[a collision-limit estimate on r2SCAN-D4//PBE0-D3(BJ) with Lindemann falloff] the gas-phase reaction Al(CH3CH(CH2)CH3)2(MeCp) → Al(CH3CH(CH2)CH3)(MeCp) + CH3CH(CH2)CH3 (remark: not checked against measurements): common logarithm of an upper bound to k in s⁻¹ at 300 °C, N2 bath gas at 100 Pa = -4.6